DFT results

Calculations on C7 Ge8 Pb1 (space group No. 156) with MS1 yield a N(E) within ~0.4 eV of E_F of 0.203 states/eV per atom. Calculations on Cu3 Ga1 (space group No. 225) with PBEsol yield a ΔE_f of -0.10 eV atom⁻¹.